Computed values

rev-vdW-DF2 run on Rh(C2H4)2 adsorbed on Si-terminated MnP-type RhSi(011) (axes b < a < c) finished: net atoms-in-molecules (AIM) charge of the adsorbate = -0.19 e, adsorption-induced work function shift Δφ for a surface area of 1.58 nm² per adsorbate = -0.44 eV, top harmonic vibrational frequency of the adsorbed species = 3129 1/cm
rev-vdW-DF2 run on CHCHC adsorbed on the Al-terminated Al3Ti(110) surface finished: net atoms-in-molecules (AIM) charge of the adsorbate = -2.88 e, adsorption-induced work function shift Δφ for a surface area of 1.4 nm² per adsorbate = -0.12 eV, top harmonic vibrational frequency of the adsorbed species = 2898 1/cm
r2SCAN+rVV10 run on GaEt3 adsorbed on bare Si0.5Ge0.5(100), with buckled dimers (p(2×2)), coverage 0.82 × 10¹⁴ cm⁻², molecular state (remark: one random arrangement of the alloy; at best metastable, as a reacted form is lower in r2SCAN+rVV10) finished: net QTAIM charge of the adsorbate = -0.14 e, vacuum level shift upon adsorption = -0.11 eV
r2SCAN+rVV10 run on AlCl3 on the pristine trigonal α-quartz SiO2 (0001) surface closed by siloxane bridges, coverage 0.70 × 10¹⁴ cm⁻², molecular state finished: net QTAIM charge of the adsorbate = 0.03 e, vacuum level shift upon adsorption = 0.84 eV
rev-vdW-DF2 run on I-precovered Ru(0001) (5.9 I per nm²) with adsorbed CH3, cell cross-section 1.02 nm^2 finished: net atoms-in-molecules (AIM) charge of the adsorbate = -0.26 e, Δφ on adsorption = 0.06 eV, top harmonic vibrational frequency of the adsorbed species = 3041 1/cm
r2SCAN+rVV10 run on amorphous Al2O3 bearing 7.2 OH per nm², with adsorbed O3, coverage 0.90 × 10¹⁴ cm⁻², molecular state (remark: one small patch, and a learned potential made the glass; the surface is metastable, as it has a lower form) finished: net QTAIM charge of the adsorbate = -0.14 e, vacuum level shift upon adsorption = -0.01 eV
r2SCAN+rVV10 run on SiMe3(OH) adsorbed on TiN(111), with a full layer of NH in the places of the next N, coverage 1.08 × 10¹⁴ cm⁻², molecular state (remark: an idealized termination) finished: net QTAIM charge of the adsorbate = -0.02 e, ΔΦ = 0.34 eV
r2SCAN+rVV10 run on hexafluoroacetylacetone (enol) adsorbed on Si(100)-(2×1), with one H on each dimer atom, coverage 0.85 × 10¹⁴ cm⁻², molecular state (remark: at best metastable, as a reacted form is lower in r2SCAN+rVV10) finished: net QTAIM charge of the adsorbate = -0.04 e, vacuum level shift upon adsorption = -0.04 eV